{"formula": "monoclinic O4TeV", "sg": "P21/c, No. 14", "xc": "r2SCAN+U+rVV10", "exfoliation energy per unit area [meV Å⁻²]": 58.7, "per-atom exfoliation energy [meV/atom]": 178, "rigid-layer exfoliation energy [meV Å⁻²]": 80.0}
{"formula": "Hf2GaTe", "sg": "Cmcm", "xc": "r2SCAN+rVV10", "exfoliation energy per unit area [meV Å⁻²]": 32.0, "per-atom exfoliation energy [meV/atom]": 56, "monolayer density of states at the Fermi level [per eV per atom]": 0.26, "single-layer work function Φ [eV]": 3.78, "monolayer thickness t (top to bottom atomic plane) [Å]": 9.38}
{"formula": "triclinic AuO3Se", "sg": "P-1, No. 2", "xc": "r2SCAN+rVV10", "exfoliation energy per unit area [meV Å⁻²]": 20.5, "per-atom exfoliation energy [meV/atom]": 52, "ionisation energy of the monolayer [eV]": 5.03}
{"formula": "monoclinic As2Te6Ti", "sg": "C2/m, No. 12", "xc": "r2SCAN+rVV10", "exfoliation energy per unit area [meV Å⁻²]": 23.1, "per-atom exfoliation energy [meV/atom]": 104, "monolayer density of states at the Fermi level [per eV per atom]": 0.39, "single-layer work function Φ [eV]": 5.15, "monolayer thickness t (top to bottom atomic plane) [Å]": 3.49}
{"formula": "tetragonal AsNi5Se2", "sg": "I4/mmm, No. 139", "xc": "r2SCAN+rVV10", "exfoliation energy per unit area [meV Å⁻²]": 31.9, "per-atom exfoliation energy [meV/atom]": 52, "monolayer density of states at the Fermi level [per eV per atom]": 0.79, "single-layer work function Φ [eV]": 4.71, "net moment μ_net of the free-standing layer [μB per formula unit]": 0.85}
{"formula": "CaSbSe2F", "sg": "P4/nmm", "xc": "r2SCAN+rVV10", "exfoliation energy per unit area [meV Å⁻²]": 28.9, "per-atom exfoliation energy [meV/atom]": 46, "single-layer work function Φ [eV]": 4.61, "monolayer thickness t (top to bottom atomic plane) [Å]": 11.02, "lattice strain on going from bulk to free-standing monolayer [%]": -0.2}
{"formula": "monoclinic MnS6Ta2", "sg": "C2/m, No. 12", "xc": "r2SCAN+rVV10", "exfoliation energy per unit area [meV Å⁻²]": 21.1, "per-atom exfoliation energy [meV/atom]": 69, "ionisation energy of the monolayer [eV]": 5.85}
{"formula": "monoclinic AsGe2S2", "sg": "C2/m, No. 12", "xc": "r2SCAN+rVV10", "exfoliation energy per unit area [meV Å⁻²]": 16.4, "per-atom exfoliation energy [meV/atom]": 41, "exfoliation energy E_exf referenced to a more stable stacking sequence [meV Å⁻²]": 19.9, "monolayer density of states at the Fermi level [per eV per atom]": 0.18, "single-layer work function Φ [eV]": 5.13}
{"formula": "orthorhombic AlInS4Tl2", "sg": "Pmn21, No. 31", "xc": "r2SCAN+rVV10", "exfoliation energy per unit area [meV Å⁻²]": 14.8, "per-atom exfoliation energy [meV/atom]": 44, "exfoliation energy E_exf referenced to a more stable stacking sequence [meV Å⁻²]": 23.0}
{"formula": "monoclinic C2H4K2N2O5", "sg": "P21/c, No. 14", "xc": "r2SCAN+rVV10", "exfoliation energy per unit area [meV Å⁻²]": 28.5, "per-atom exfoliation energy [meV/atom]": 45, "ionisation energy of the monolayer [eV]": 4.84, "1L electron affinity [eV]": 1.28}
{"formula": "rhombohedral CrSe8V3", "sg": "R-3m, No. 166", "xc": "r2SCAN+rVV10", "exfoliation energy per unit area [meV Å⁻²]": 21.7, "per-atom exfoliation energy [meV/atom]": 72, "exfoliation energy E_exf referenced to a more stable stacking sequence [meV Å⁻²]": 22.9, "monolayer density of states at the Fermi level [per eV per atom]": 0.57, "single-layer work function Φ [eV]": 5.64}
{"formula": "SiP2", "sg": "Pnma", "xc": "r2SCAN+rVV10", "exfoliation energy per unit area [meV Å⁻²]": 20.0, "per-atom exfoliation energy [meV/atom]": 58, "ionisation energy of the monolayer [eV]": 5.92, "1L electron affinity [eV]": 4.17, "monolayer thickness t (top to bottom atomic plane) [Å]": 5.56}
{"formula": "FrHCl6", "sg": "C2/m", "xc": "r2SCAN+rVV10", "exfoliation energy per unit area [meV Å⁻²]": 11.9, "per-atom exfoliation energy [meV/atom]": 42, "ionisation energy of the monolayer [eV]": 7.57}
{"formula": "monoclinic aluminum monoselenide", "sg": "C2/m, No. 12", "xc": "r2SCAN+rVV10", "exfoliation energy per unit area [meV Å⁻²]": 13.7, "per-atom exfoliation energy [meV/atom]": 48, "ionisation energy of the monolayer [eV]": 5.50, "1L electron affinity [eV]": 3.14}
{"formula": "InTe", "sg": "C2/m", "xc": "r2SCAN+rVV10", "exfoliation energy per unit area [meV Å⁻²]": 14.9, "per-atom exfoliation energy [meV/atom]": 69, "ionisation energy of the monolayer [eV]": 5.36}
{"formula": "monoclinic BaI4Pb", "sg": "C2/m, No. 12", "xc": "r2SCAN+rVV10", "exfoliation energy per unit area [meV Å⁻²]": 9.5, "per-atom exfoliation energy [meV/atom]": 64, "exfoliation energy E_exf referenced to a more stable stacking sequence [meV Å⁻²]": 9.9}
{"formula": "monoclinic C8H8CdN4S2", "sg": "C2/c, No. 15", "xc": "r2SCAN+rVV10", "exfoliation energy per unit area [meV Å⁻²]": 17.5, "per-atom exfoliation energy [meV/atom]": 32, "ionisation energy of the monolayer [eV]": 5.74, "1L electron affinity [eV]": 1.88}
{"formula": "monoclinic bismuth bromide", "sg": "C2/m, No. 12", "xc": "r2SCAN+rVV10", "exfoliation energy per unit area [meV Å⁻²]": 10.8, "per-atom exfoliation energy [meV/atom]": 60, "ionisation energy of the monolayer [eV]": 7.44}
{"formula": "Pd3As2S8", "sg": "P-3m1", "xc": "r2SCAN+rVV10", "exfoliation energy per unit area [meV Å⁻²]": 28.1, "per-atom exfoliation energy [meV/atom]": 89, "ionisation energy of the monolayer [eV]": 6.74, "1L electron affinity [eV]": 4.97}
{"formula": "trigonal vanadium(II) bromide", "sg": "P-3m1, No. 164", "xc": "r2SCAN+U+rVV10", "exfoliation energy per unit area [meV Å⁻²]": 13.5, "per-atom exfoliation energy [meV/atom]": 56, "ionisation energy of the monolayer [eV]": 5.94, "1L electron affinity [eV]": 2.77}
{"formula": "trigonal SiTe3Y", "sg": "P-31m, No. 162", "xc": "r2SCAN+rVV10", "exfoliation energy per unit area [meV Å⁻²]": 15.3, "per-atom exfoliation energy [meV/atom]": 69, "exfoliation energy E_exf referenced to a more stable stacking sequence [meV Å⁻²]": 15.5}
{"formula": "monoclinic AgP3Se6", "sg": "C2, No. 5", "xc": "r2SCAN+rVV10", "exfoliation energy per unit area [meV Å⁻²]": 17.5, "per-atom exfoliation energy [meV/atom]": 62, "ionisation energy of the monolayer [eV]": 5.56, "1L electron affinity [eV]": 4.02}
{"formula": "monoclinic BrMgS2Sb", "sg": "C2/m, No. 12", "xc": "r2SCAN+rVV10", "exfoliation energy per unit area [meV Å⁻²]": 44.2, "per-atom exfoliation energy [meV/atom]": 163, "rigid-layer exfoliation energy [meV Å⁻²]": 61.5}
{"formula": "monoclinic C2FKO4Sn", "sg": "P21/c, No. 14", "xc": "r2SCAN+rVV10", "exfoliation energy per unit area [meV Å⁻²]": 19.5, "per-atom exfoliation energy [meV/atom]": 39, "ionisation energy of the monolayer [eV]": 5.89, "1L electron affinity [eV]": 2.60}
{"formula": "trigonal AlSe3Si", "sg": "P-31m, No. 162", "xc": "r2SCAN+rVV10", "exfoliation energy per unit area [meV Å⁻²]": 16.1, "per-atom exfoliation energy [meV/atom]": 55, "exfoliation energy E_exf referenced to a more stable stacking sequence [meV Å⁻²]": 17.3, "ionisation energy of the monolayer [eV]": 6.24}
{"formula": "rhombohedral AgCaISe", "sg": "R-3m, No. 166", "xc": "r2SCAN+rVV10", "exfoliation energy per unit area [meV Å⁻²]": 12.3, "per-atom exfoliation energy [meV/atom]": 25, "exfoliation energy E_exf referenced to a more stable stacking sequence [meV Å⁻²]": 12.5, "ionisation energy of the monolayer [eV]": 6.37}
{"formula": "MnTi3S8", "sg": "R-3m", "xc": "r2SCAN+rVV10", "exfoliation energy per unit area [meV Å⁻²]": 18.6, "per-atom exfoliation energy [meV/atom]": 61, "exfoliation energy E_exf referenced to a more stable stacking sequence [meV Å⁻²]": 20.9, "ionisation energy of the monolayer [eV]": 6.01, "1L electron affinity [eV]": 5.82}
{"formula": "TlIn2PaCl8", "sg": "P2/m", "xc": "r2SCAN+rVV10", "exfoliation energy per unit area [meV Å⁻²]": 9.4, "per-atom exfoliation energy [meV/atom]": 60, "rigid-layer exfoliation energy [meV Å⁻²]": 12.4}
{"formula": "monoclinic Cl2HfI4In2", "sg": "C2/m, No. 12", "xc": "r2SCAN+rVV10", "exfoliation energy per unit area [meV Å⁻²]": 13.5, "per-atom exfoliation energy [meV/atom]": 75, "exfoliation energy E_exf referenced to a more stable stacking sequence [meV Å⁻²]": 14.0}
{"formula": "rhombohedral terbium monobromide", "sg": "R-3m, No. 166", "xc": "r2SCAN+rVV10", "remark": "4f levels left out", "exfoliation energy per unit area [meV Å⁻²]": 14.8, "per-atom exfoliation energy [meV/atom]": 46, "monolayer density of states at the Fermi level [per eV per atom]": 0.51, "single-layer work function Φ [eV]": 4.08, "layer net moment without 4f moments [μB per formula unit]": 0.84}
{"formula": "monoclinic InSbSe", "sg": "Cm, No. 8", "xc": "r2SCAN+rVV10", "exfoliation energy per unit area [meV Å⁻²]": 37.4, "per-atom exfoliation energy [meV/atom]": 165, "ΔV_vac across the monolayer [eV]": 1.80, "monolayer thickness t (top to bottom atomic plane) [Å]": 5.62}
{"formula": "YBr3", "sg": "R-3", "xc": "r2SCAN+rVV10", "exfoliation energy per unit area [meV Å⁻²]": 10.3, "per-atom exfoliation energy [meV/atom]": 56, "ionisation energy of the monolayer [eV]": 7.90, "1L electron affinity [eV]": 3.33, "monolayer thickness t (top to bottom atomic plane) [Å]": 3.19}